Calculated properties

| Formula | Space group | System | Method | Work function φ [eV] |
|---|---|---|---|---|
| YCo2Si2 (105) surface | I4/mmm | ISPIN = 1 | DFT (PBEsol) | 3.9 |
| LiAuZn2 (221) surface | Fm-3m | - | r2SCAN meta-GGA | 3.8 |
| VTc2Si (102) surface | P4/mmm | - | DFT (PBEsol) | 4.7 |
| Y4BiO4Te (001) surface | P4/mmm | - | r2SCAN meta-GGA | 5.5 |